Formula, Space group, Case, Functional, Remark, Result
"aniline adsorbed on GaN(10-10), with one F on each top Ga and one H on each top N", -, molecularly adsorbed at 1.01 per nm², r2SCAN+rVV10, not checked against measurements, "energy of adsorption, negative when adsorption is favorable -0.96 eV"
"carbon-doped polar orthorhombic ZrO2 (space group Pca2_1), C on 3.12% of anion sites, compensating V_O on 3.12% of O sites", -, "no applied stress, Zr32C2O60 model cell, single-domain crystal, axis convention: 1 the longest axis, 3 parallel to P on the fluorite-referenced branch", HSE06, not checked against measurements, C11 342 GPa; C22 406 GPa; C33 406 GPa; C23 136 GPa; C13 104 GPa; C12 133 GPa
AlH2(N(CH3)2)(ads) → AlH2(ads) + N(CH3)2(ads) on RuAl(110) (Al/Ru-terminated), -, -, harmonic transition-state theory on optB88-vdW//rev-vdW-DF2, the same calculation in rev-vdW-DF2 missed its lab check on barriers, log10 of the forward rate coefficient in s⁻¹ at 200 °C 0.7; log10 of the forward rate coefficient in s⁻¹ at 300 °C 2.5; log10 of the forward rate coefficient in s⁻¹ at 400 °C 3.8; log10 of the reverse reaction rate per site in s⁻¹ at unit coverages and 300 °C 11.0; log₁₀ of the surface reaction probability per collision from the gas phase at 300 °C 0.0
Hf–N bond scission in Hf(OH)3-NH2 (oxidized Hf nitride surface cluster) by aqueous H2O2 with retention of the O–O bond, -, "pathway with the entering group first bound to the metal, at 1 M etchant with 3 more explicit waters", ωB97M-V/SMD//B3LYP-D4, this method missed its lab check; includes the metal's uptake of water; the metal may hold too few waters, "Gibbs free energy of the reactant complex relative to the separated reactants at 25 °C -123.5 kJ/mol; Gibbs energy of activation Δ‡G for TS1 measured from the isolated reactants (formation of the Hf-O bond, 25 °C) -88.7 kJ/mol; Gibbs free energy of the first intermediate (bond intact, new non-water ligand on the metal) relative to the separated reactants at 25 °C -107.9 kJ/mol; ΔG(separated reactants → TS2) at 25 °C with 2 H transfers in TS2 -83.1 kJ/mol; ΔG of the second intermediate vs. separated reactants (bond intact, new ligand other than H2O on the metal, 25 °C) -125.7 kJ/mol; Gibbs free energy of TS3 (2 H transfers) relative to the separated reactants at 25 °C -105.5 kJ/mol"
silicon-I, -, "interstitial nickel atom adjacent to indium at a substitutional site (Ni_i–In_Si), charge -1, atom: Ni with 6 Si at 2.32 to 2.37 Å and 1 In at 3.07 Å, part of the defect", PBEsol ΔSCF on r2SCAN geometries, "such values missed their lab check, which had only other elements; one k-point can split like atoms by about 0.3 eV", Ni 2p core-level binding energy shift relative to interstitial Ni in charge state 0 -0.37 eV
Ir (fcc) sigma-7 (321)[-111] symmetric tilt grain boundary with Ta solute, -, "solute swapped for an Ir atom 3.5 Å from the plane of the boundary, one per 0.83 nm² of boundary area", r²SCAN, this method missed its lab check, E_seg relative to a substitutional site in bulk Ir (negative if bound) 0.08 eV
Ni(CH2CHCH)Cp adsorbed on Al-terminated NiAl(100), -, -, optB88-vdW//rev-vdW-DF2, the same calculation in rev-vdW-DF2 missed its lab check, "E_form (ref. Ni(s), CH4(g), H2(g)) 6.14 eV"
"layer-doped t-ZrO2 (P42/nmc, Al cation fraction 6.25%, adjacent cation planes parallel to the polar phase's ac plane filled in succession, charge compensated by vacancies on 1.56% of the O sublattice)", -, "no external stress, supercell composition Zr30Al2O63", r²SCAN, the same calculation in r2SCAN+rVV10 missed its lab check, energy relative to the polar orthorhombic Pca2_1 phase -14.9 meV per formula unit
hexagonal lanthanum oxide, -, "copper at the lanthanum position (CuLa), charge state -2", r²SCAN, -, atoms-in-molecules (AIM) charge of one lanthanum atom 5.8 Å from the defect's center 2.08 e; atoms-in-molecules (AIM) charge of one lanthanum atom 5.9 Å from the defect's center 2.08 e
"cleavage of the Ga–O bond in the Ga(OH)2(H2O)–OZn(OH)(H2O)2 cluster (a model of In, Ga, Zn or Sn oxide, e.g. IGZO or ITO) by aqueous H3PO4", -, "3 additional explicit water molecules, 1 M etchant, direct pathway without adduct formation", PBE0-D3(BJ)/SMD//B3LYP-D4, "this method missed its lab check; another path, with a much lower barrier, may be taken instead; the metal has fewer neighbors than in many solids, so may react far more easily than its film; the metal may hold too few waters; ωB97M-V's barriers on metals are below measured ones; forms with a further bridge, which can be much lower, were left out", "Gibbs free energy barrier at 25 °C (largest rise from the reactants or any preceding minimum) 44.3 kJ/mol; log₁₀(k_TST/s⁻¹) per bond (25 °C, [etchant] = 1 M) 5.0"
amorphous 1:4:1 indium-gallium-zinc oxide, -, "Ga atom (bonded to 4 O; 3.41 Å from the defect) at interstitial H (charge +1; as a hydroxyl; nearest metals Ga at 2.4 Å, Ga at 2.4 Å, Ga at 2.8 Å, Zn at 3.0 Å and Ga at 3.1 Å)", r²SCAN, "not checked against measurements; a learned potential made the glass; without the cell's charged background, about 0.2 eV higher per unit of positive charge; with the core hole its sign may differ", initial-state contribution to the Ga 1s binding energy shift from the average over Ga atoms in the defect-free film 0.11 eV; initial-state Ga 1s core-level binding energy shift relative to the same atom in the defect-free structure 0.05 eV
"Pb-doped 4H-SiC (P6₃mc, 1.56% of Si sites substituted, 7.6×10²⁰ cm⁻³)", -, "ordered array of neutral impurities on hexagonal (h) sites, 4 nearest-neighbor C, pure host's r2SCAN lattice, local symmetry 3m, spin-orbit coupling neglected", HSE06 on r2SCAN geometries, "not checked against measurements; another form is close in energy, and other methods may prefer it", "zone-folding-corrected conduction-band group velocity relative to the undoped band's, at the Fermi level that one electron per dopant would give 1.01; conduction-band spectral weight after unfolding, at the energy one electron per impurity atom would reach 96 %; Pb-projected weight of the conduction band at the EF expected for one electron per dopant 1.0 %; conduction-band character from the original atom on the dopant site before substitution, at the one-electron-per-dopant Fermi level 1.1 %"
beta-Ga2O3, C2/m, "W on Ga's site, charge +1, spin 1, on the Ga site with 6 O at a mean 2.00 Å, about C1 symmetry, nucleus: Ga with 4 O at 1.83 to 1.85 Å, 3.38 Å from the atom with the most spin", PBEsol on HSE06 geometries, -, nuclear quadrupole coupling constant (NQCC) of gallium-69 15.4 MHz; spin-up minus spin-down electron count in the atom's Voronoi cell 0.009 electrons
HCO(ads) on O-precovered Ru(0001) with an O areal density of 9.8 × 10^14 cm⁻², -, 1.02 nm² of surface per periodic cell, RPBE//rev-vdW-DF2, the same calculation in rev-vdW-DF2 missed its lab check on clean surfaces; an adsorbed state may be short-lived, adsorption energy difference from the bare surface (positive if weaker) 0.68 eV
amorphous In-Ga-Zn oxide (In:Ga:Zn = 3:1:2), -, "O atom (bonded to 3 In and 1 Ga; 3.10 Å from the defect) at an O vacancy with one H 2.8 Å away (charge -1; as H on metal; the missing O was bonded to 1 In, 1 Ga and 2 Zn; the metals nearest to the vacant site are Ga at 1.5 Å, In at 1.8 Å, Zn at 2.7 Å, Zn at 2.9 Å and Zn at 3.0 Å)", HSE06 on r2SCAN geometries, "such values missed their lab check; a learned potential made the glass; it may ionize in a larger cell; metals trap two of the electrons, and in HSE06 such forms are almost never as stable as charge +1", electric quadrupole coupling constant C_Q of the O-17 nucleus -3.21 MHz
"initially bare Ag(111), after adsorbing 13.9 O per nm²", -, 0.86 nm² cell, r2SCAN+rVV10, "a rebuilt layer, which a real surface needn't reach; from a provisional projection", "avg. ICOHP(Ag–Ag) of intact backbonds before modification (lifted surface Ag bound to 2 added O) -0.60 eV; average ICOHP of the intact back bonds to Ag after modification, for a lifted surface Ag atom bonded to 2 added O -0.31 eV"
H elimination step Mo(N(CH3)2)4(ad) → Mo(CH3NCH2)(N(CH3)2)3(ad) + H(ad) on Al-modified Mo(321) (5.4 Al adatoms/nm²), -, 1.67 nm² of surface per periodic cell, RPBE//rev-vdW-DF2, "the reactant is unbound in this method, so this means little", activation energy (Ea) relative to the adsorbed reactant state 0.26 eV
aluminum arsenide, "F-43m, cubic", "under (110)[1-10] shear, all other stress components relaxed", PBEsol, -, true (Cauchy) shear stress when sheared by 21% 4.51 GPa; true (Cauchy) shear stress when sheared by 24.5% 4.96 GPa; true (Cauchy) shear stress when sheared by 28% 5.32 GPa; true (Cauchy) shear stress when sheared by 31.5% 5.46 GPa; true (Cauchy) shear stress when sheared by 35% 5.50 GPa; true (Cauchy) shear stress when sheared by 38.5% 5.49 GPa
bare Ta(110), -, "ordered monolayer of the phosphonic acid C2H7O3P (R-PO(OH)2 → RPO3H* + ½ H2, R = ethyl), 5.21 molecules per nm², 2 per cell", optB88-vdW on rev-vdW-DF2 geometries, not checked against measurements; noisy by about 0.05 eV, surface work function prior to functionalisation 4.99 eV
interstitial Ga atom in a-SiOₓ (x = 1.75), -, "charge state 0, averaged over the lowest-energy site in each cell", r2SCAN+rVV10 on r2SCAN geometries, not checked against measurements; the glass is a bond-switching model, solution energy with bulk gallium as the reference state 2.12 eV; E_sol (ref. free Ga atom) -0.91 eV
non-crystalline Ga-Zn oxide of metal composition Ga:Zn = 2:1, -, "O atom (bonded to 3 Ga; 3.48 Å from the defect) at an O vacancy (charge +2; the missing O was bonded to 2 Ga and 1 Zn; nearest metals Ga at 2.0 Å, Ga at 2.3 Å, Zn at 2.5 Å, Ga at 3.1 Å and Ga at 3.4 Å)", LAK on r2SCAN geometries, such values missed their lab check; a learned potential made the glass; includes a lasting rearrangement of the glass, electric quadrupole coupling constant C_Q of the O-17 nucleus 4.78 MHz
vanadium disilicide, "P6_222, hexagonal", Br trapped at a vacancy of V, RPBE on rescaled r2SCAN geometries, "not checked against measurements; the lowest interstitial has a host atom off its site, which may take a high barrier to reach; in the undisturbed crystal it would dissolve less, bind to vacancies much more strongly and perhaps move faster", common logarithm of the vacancy content per matrix atom that puts half of the Br in Br–vacancy complexes at 100 °C -51.8; common logarithm of the vacancy content per matrix atom that puts half of the Br in Br–vacancy complexes at 400 °C -28.9; common logarithm of the vacancy content per matrix atom that puts half of the Br in Br–vacancy complexes at 800 °C -18.3
non-crystalline In-Ga oxide of metal composition In:Ga = 1:1, -, "O atom (bonded to 3 In and 1 Ga at 1.97 to 2.40 Å), melt-quench model no. 8, without defects", r²SCAN, such values missed their lab check; a learned potential made the glass, electric quadrupole coupling constant C_Q of the O-17 nucleus 4.33 MHz; quadrupolar asymmetry 0.72
Al2O3/As-terminated In0.5Ga0.5As(001), -, O atom (bonded to 3 Al at 1.84 to 1.89 Å; 2.5 Å from the defect's centre; 3.4 Å into the amorphous Al2O3 from the interface) at an O vacancy (charge 0; 1.0 Å into the amorphous Al2O3 from the interface) in a stack, PBEsol ΔSCF on HSE06 geometries, atoms' shifts narrowly missed their lab check; one small model of the interface; the alloy is an ordered stand-in; includes a wider rearrangement of the stack, "ΔBE (O 1s, same atom, with defect minus without) -0.20 eV; contribution of initial-state effects to the oxygen 1s XPS shift compared with the same atom without the defect -0.01 eV; final-state contribution to the O 1s core-level shift relative to the same atom without the defect -0.19 eV"